* monoclinic Ag<sub>2</sub>ZnSiS<sub>2</sub>Se<sub>2</sub> (C2): DFT (PBEsol) (remark: doubtful) ⟨ε<sub>∞</sub>⟩ 7.869, polarization-averaged long-wavelength refractive index 2.805
* monoclinic Mg<sub>4</sub>ZrSnO<sub>8</sub> (P2/m): r2SCAN meta-GGA ⟨ε<sub>∞</sub>⟩ 3.452, polarization-averaged long-wavelength refractive index 1.858
* tetragonal GaAl<sub>4</sub>N<sub>5</sub> (I-4): r2SCAN+D3(BJ) ⟨ε<sub>∞</sub>⟩ 4.466, polarization-averaged long-wavelength refractive index 2.113, optical birefringence (extraordinary minus ordinary) -0.001
* tetragonal Hf<sub>2</sub>ZrSiO<sub>8</sub> (I-4): r2SCAN+D3(BJ) ⟨ε<sub>∞</sub>⟩ 4.439, polarization-averaged long-wavelength refractive index 2.107, optical birefringence (extraordinary minus ordinary) -0.068
* orthorhombic Mg<sub>2</sub>Zn<sub>2</sub>SSe<sub>3</sub> (Pmm2): DFT (PBEsol) ⟨ε<sub>∞</sub>⟩ 5.742, polarization-averaged long-wavelength refractive index 2.396
* monoclinic Mg<sub>2</sub>SnPbS<sub>2</sub>Se<sub>2</sub> (Cm), +2% uniaxial strain along [001]: DFT (PBEsol) (remark: doubtful) ⟨ε<sub>∞</sub>⟩ 10.82, polarization-averaged long-wavelength refractive index 3.289
* monoclinic BaSr<sub>3</sub>H<sub>6</sub>Br<sub>2</sub> (Cm): DFT (PBEsol) ⟨ε<sub>∞</sub>⟩ 4.540, polarization-averaged long-wavelength refractive index 2.131
* orthorhombic BaGa<sub>2</sub>Se<sub>4</sub> (Cccm): DFT (PBEsol) ⟨ε<sub>∞</sub>⟩ 6.362, polarization-averaged long-wavelength refractive index 2.522
* cubic TlPN<sub>2</sub> (Fd-3m): GAM (remark: doubtful) ⟨ε<sub>∞</sub>⟩ 7.439, polarization-averaged long-wavelength refractive index 2.728
* K4BeP2 (R-3m): DFT (PBEsol) (remark: doubtful) ⟨ε<sub>∞</sub>⟩ 4.411, polarization-averaged long-wavelength refractive index 2.100
* trigonal RbLiCdO<sub>2</sub> (P3m1): DFT (PBEsol) (remark: doubtful) ⟨ε<sub>∞</sub>⟩ 4.253, polarization-averaged long-wavelength refractive index 2.062
* monoclinic Au<sub>2</sub>In<sub>2</sub>S<sub>3</sub>Se (C2): DFT (PBEsol) (remark: doubtful) ⟨ε<sub>∞</sub>⟩ 9.440, polarization-averaged long-wavelength refractive index 3.072
* monoclinic Cs<sub>2</sub>AgAuCd<sub>2</sub>Se<sub>4</sub> (C2/m): r2SCAN meta-GGA ⟨ε<sub>∞</sub>⟩ 5.030, polarization-averaged long-wavelength refractive index 2.243
* monoclinic NaTlSe<sub>3</sub> (Cm): r2SCAN meta-GGA (remark: doubtful: it relaxed to a cell whose proportions differ from the given one's by over 8%) ⟨ε<sub>∞</sub>⟩ 8.481, polarization-averaged long-wavelength refractive index 2.912
* Ga6P3As2Sb (P-4m2): DFT (PBEsol) (remark: doubtful) ⟨ε<sub>∞</sub>⟩ 13.08, average lattice thermal conductivity at 300 K 22.52 W/(m K), κ<sub>L</sub> perpendicular to c at 300 K 26.01 W/(m K), c-axis lattice thermal conductivity at 300 K 15.53 W/(m K), direction-averaged lattice contribution to the thermal conductivity at 300 K with every element isotopically pure 23.00 W/(m K), polarization-averaged long-wavelength refractive index 3.616
* monoclinic Cd<sub>3</sub>Sc<sub>3</sub>As<sub>3</sub>SeS<sub>2</sub> (Cm): r2SCAN meta-GGA ⟨ε<sub>∞</sub>⟩ 6.865, polarization-averaged long-wavelength refractive index 2.620
* monoclinic Fr<sub>2</sub>Rb<sub>4</sub>I<sub>5</sub>Br (C2/m): DFT (PBEsol) ⟨ε<sub>∞</sub>⟩ 2.886, polarization-averaged long-wavelength refractive index 1.699
* Rb2NaRhI4Br2 (C2/m), at 4 GPa: DFT (PBEsol) (remark: doubtful) ⟨ε<sub>∞</sub>⟩ 5.895, polarization-averaged long-wavelength refractive index 2.428
* orthorhombic Ba<sub>2</sub>SrCaTe<sub>4</sub> (Cmmm): PBEsol+D3(BJ)-ATM ⟨ε<sub>∞</sub>⟩ 6.650, polarization-averaged long-wavelength refractive index 2.579
* Ag2LaYSe4 (P2/m): r2SCAN+D3(BJ) ⟨ε<sub>∞</sub>⟩ 7.824, polarization-averaged long-wavelength refractive index 2.797
* rhombohedral Ca<sub>4</sub>N<sub>2</sub>HI (R-3m): HLE16 ⟨ε<sub>∞</sub>⟩ 4.674, polarization-averaged long-wavelength refractive index 2.162, optical birefringence (extraordinary minus ordinary) -0.105
* monoclinic SnO<sub>2</sub> (Cc): DFT (PBEsol) ⟨ε<sub>∞</sub>⟩ 3.036, polarization-averaged long-wavelength refractive index 1.742 [experimental value: SnO2 (rutile, P42/mnm): electronic permittivity = 4, refractive index = 2 (approximate)]
* tetragonal K<sub>2</sub>CaMgAs<sub>2</sub> (P-4m2): N12 (remark: doubtful) ⟨ε<sub>∞</sub>⟩ 6.873, polarization-averaged long-wavelength refractive index 2.622
* NaLiSrBr4 (Cm, no. 8): DFT (PBEsol) ⟨ε<sub>∞</sub>⟩ 2.965, polarization-averaged long-wavelength refractive index 1.722
* TiGeO4 (Cmmm): r2SCAN meta-GGA ⟨ε<sub>∞</sub>⟩ 5.380, polarization-averaged long-wavelength refractive index 2.319
* monoclinic Al<sub>4</sub>SiGe<sub>3</sub>P<sub>4</sub> (Cm), +2% biaxial strain in the (001) plane: r2SCAN meta-GGA (remark: doubtful) ⟨ε<sub>∞</sub>⟩ 9.750, polarization-averaged long-wavelength refractive index 3.123
* monoclinic K<sub>4</sub>SiCN<sub>4</sub> (C2/m): DFT (PBEsol) (remark: doubtful) ⟨ε<sub>∞</sub>⟩ 3.106, polarization-averaged long-wavelength refractive index 1.762
* hexagonal AlGa<sub>3</sub>O<sub>4</sub>F<sub>4</sub> (P-6m2): DFT (PBEsol) ⟨ε<sub>∞</sub>⟩ 3.004, polarization-averaged long-wavelength refractive index 1.733, optical birefringence (extraordinary minus ordinary) -0.044
* triclinic Bi<sub>3</sub>SbGe<sub>2</sub>O<sub>10</sub> (P1): r2SCAN meta-GGA ⟨ε<sub>∞</sub>⟩ 4.731, polarization-averaged long-wavelength refractive index 2.175
* Na2SrOsO6 (Fm-3m): DFT (PBEsol) (remark: doubtful) ⟨ε<sub>∞</sub>⟩ 4.593, polarization-averaged long-wavelength refractive index 2.143
* tetragonal NaNbO<sub>3</sub> (P4mm): DFT (PBEsol) ⟨ε<sub>∞</sub>⟩ 5.413, polarization-averaged long-wavelength refractive index 2.327, optical birefringence (extraordinary minus ordinary) -0.220
* Hf3ZrO8 (Pm): DFT (PBEsol) ⟨ε<sub>∞</sub>⟩ 5.906, polarization-averaged long-wavelength refractive index 2.430